crystal, space group, system, method, energy of formation of a 5 nm nanocrystal based on surface slabs optimised with an ML potential instead of DFT [eV/atom]
Hf2Ta5Ge2C6, "P-3m1, No. 164", face: (1 0 5), "r²SCAN+rVV10, with faces that a learned potential relaxed and DFT didn't", -0.529
SrNiO3, "P-3c1, No. 165", -, "r²SCAN+U, with faces that a learned potential relaxed and DFT didn't", -1.753
BaHgZn3Te5, P213, -, "r²SCAN+rVV10, with faces that a learned potential relaxed and DFT didn't", -0.614
Ba8Zr3Ta4O24, "Cmmm, No. 65", -, "r²SCAN, with faces that a learned potential relaxed and DFT didn't", -3.251
AlF3, "P-1, No. 2", -, "r²SCAN, with faces that a learned potential relaxed and DFT didn't", -3.757
LiY3Sc4Si3Te, P4/nmm, -, "r²SCAN, with faces that a learned potential relaxed and DFT didn't", -0.623
ScGeCl, "P4/nmm, No. 129", -, "r²SCAN+rVV10, with faces that a learned potential relaxed and DFT didn't", -1.316
Zn3Al2Ge3As8, "I-43m, No. 217", -, "r²SCAN+rVV10, with faces that a learned potential relaxed and DFT didn't", -0.113